First-principles data

* Nb0.5Mn0.5NiP (space group Pnma), random alloy: DFT (r2SCAN) average magnitude of the local Mn spin moment (atomic spheres) 3.59 μB
* Zr0.762W0.238S2 (space group P-3m1), random alloy: r2SCAN+rVV10 average magnitude of the local W spin moment (atomic spheres) 0.18 μB
* Mg0.75Cr0.25S (space group Fm-3m, No. 225), disordered solid solution: DFT (r2SCAN) average magnitude of the local Cr spin moment (atomic spheres) 3.46 μB
* Y0.75Ca0.25TiO3 (space group Pnma, No. 62), disordered solid solution: r2SCAN+U average magnitude of the local Ti spin moment (atomic spheres) 0.52 μB
* Co0.75Ga0.25Pt3 (space group Pm-3m), random alloy: DFT (r2SCAN) average magnitude of the local Co spin moment (atomic spheres) 2.29 μB, average magnitude of the local Pt spin moment (atomic spheres) 0.23 μB
* B0.969Mo0.031P (space group F-43m, No. 216), disordered solid solution: DFT (r2SCAN) average magnitude of the local Mo spin moment (atomic spheres) 0.51 μB
* (Ba0.9Sr0.1)2CuO3 (space group Immm, No. 71), disordered solid solution: DFT (r2SCAN) average magnitude of the local Cu spin moment (atomic spheres) 0.42 μB
* LaV0.5Pd0.5O3 (space group Pnma), random alloy: r2SCAN+U average magnitude of the local V spin moment (atomic spheres) 0.73 μB
* V0.75Nb0.25Pt2 (space group Immm, No. 71), disordered solid solution: DFT (r2SCAN) average magnitude of the local V spin moment (atomic spheres) 1.07 μB
* La3Ir0.875Nb0.125O7 (space group Cmcm, No. 63), disordered solid solution: DFT (r2SCAN) average magnitude of the local Ir spin moment (atomic spheres) 0.79 μB, average magnitude of the local O spin moment (atomic spheres) 0.07 μB
* Ti3.667Nb1.333Te4 (space group I4/m, No. 87), disordered solid solution: DFT (r2SCAN) average magnitude of the local Ti spin moment (atomic spheres) 0.84 μB, average magnitude of the local Nb spin moment (atomic spheres) 0.31 μB
* Sr0.375Ba0.625Gd2O4 (space group Pnma, No. 62), disordered solid solution: DFT (r2SCAN) average magnitude of the local Gd spin moment (atomic spheres) 6.84 μB